Simulation summary

Formula, Space group, Method, Interband ε2 (3 eV), Interband ε2 (5 eV)
NbNiPt5, "P4/mmm, #123", r2SCAN, 30, 7.1
LaIrAuAl5, Imm2, r2SCAN, 13, 8.4